Cl at the Σ11 (113)[1-10] symmetric tilt grain boundary in fcc Cu, substituting for Cu 2.2 Å from the boundary plane, one solute atom per 0.85 nm² by DFT (r2SCAN) (remark: this method missed its lab check) -> E_seg relative to a substitutional site in bulk Cu (negative if bound) -0.18 eV
cobalt segregated at the Cu(001)∥TiN(001) coincidence interface, substituting on the most open Cu site, one solute atom per 0.83 nm², matched at 13:9 surface cells, rotated by 33.7°, TiN strained by 1.5% and 1.5% by DFT (r2SCAN) (remark: not checked against measurements; an idealized interface, with no sites tried inside the TiN) -> E_seg relative to a substitutional site in bulk Cu (negative if bound) -0.08 eV
W-doped Cu(111)/bcc Ta(110) coincidence interface, one solute atom per 0.78 nm², matched at 14:10 surface cells, rotated by 10.2°, Ta strained by 3.1% and -2.7% by DFT-PBEsol (remark: not checked against measurements; an idealized interface, with no sites tried inside the Ta) -> minimum segregation energy over all sites, relative to a substitutional site in bulk Cu (negative if bound) -1.12 eV
Bi at the coincidence interface of Cu(111) with N-terminated WC-type TaN(0001), one solute atom per 0.66 nm², matched at 4:3 surface cells, rotated by 30°, TaN strained by -0.6% and -0.6% by DFT-PBEsol (remark: not checked against measurements; an idealized interface, with no sites tried inside the TaN) -> minimum segregation energy over all sites, relative to a substitutional site in bulk Cu (negative if bound) 0.11 eV
In segregated to the coincidence interface between Cu(111) and Ru(0001), substituting on the most compressed Cu site, one solute atom per 0.72 nm², matched at 13:12 surface cells, rotated by 16.1°, Ru strained by -2.7% and -2.7% by DFT (r2SCAN) (remark: not checked against measurements; an idealized interface, with no sites tried inside the Ru) -> E_seg relative to a substitutional site in bulk Cu (negative if bound) 0.08 eV
interfacial Ag in the Cu(111)/Al2O3(0001) coincidence interface (alpha polymorph of Al2O3, Al-terminated), one solute atom per 0.72 nm², matched at 13:4 surface cells, rotated by 13.9°, Al2O3 strained by -4.2% and -4.2% by DFT-PBEsol (remark: not checked against measurements; an idealized interface, with no sites tried inside the Al2O3; the cell's two interfaces act on each other across the thin layer) -> minimum segregation energy over all sites, relative to a substitutional site in bulk Cu (negative if bound) -0.62 eV